Calculated properties

Within DFT-r2SCAN, Ge diffusion along the (10-12)[1-210] symmetric tilt grain boundary in hcp Ru (remark: this method missed its lab check; may depend on the cell's width) is found to have an E_m(Ge_i) along [10-1-1], interstitial or interstitialcy of 2.37 eV. Ge diffusion within the Σ5 symmetric tilt grain boundary with (310) boundary plane and [001] tilt axis in fcc Rh was studied in DFT-PBEsol (remark: the same calculation in r2SCAN missed its lab check; may depend on the cell's width), where its E_m(Ge_i) along [001], interstitial or interstitialcy equals 1.53 eV and its E_m(Ge_i) along [1-30], interstitial or interstitialcy equals 1.33 eV.